{"compound": "orthorhombic Ca(N3)2 (calcium diazide)", "space_group": "Fddd", "system": "H_{i} defect", "method": "r²SCAN with HSE06 band edges", "ZPL energy for electron capture by the +1 charge state [eV]": 2.65, "Franck–Condon relaxation energy on electron trapping by the +1 charge state [eV]": 1.95}
{"compound": "cubic Sr2CoTaO6", "space_group": "Fm-3m", "system": "Ti_{Ta} defect", "method": "r²SCAN with HSE06 band edges", "remark": "further charges may be stable", "ZPL energy for electron capture by the 0 charge state [eV]": 3.40, "Franck–Condon relaxation energy on electron trapping by the 0 charge state [eV]": 0.49, "mean phonon energy of the q → q − 1 electron-capture transition with q = 0 [meV]": 79, "lower bound on the electron–phonon coupling strength (Huang–Rhys S) for electron capture at defect charge 0": 6.1, "classical ΔEb for nonradiative electron capture at charge 0 [eV]": 4.38, "PL band maximum ħω_max for radiative capture of a CBM electron in charge state 0 [eV]": 2.92}